compound & symmetry & system & functional & d_Mo–P (4 nearest P) [Å] & radial force constant kr between Mo and each of its 4 nearest P neighbours [eV/Å²] \\
\hline
zinc-blende InP & F4̄3m & Mo substituting for In (Mo_In), +1 charge state with 2 unpaired e⁻ & HSE06 & 2.39 & 7.8 \\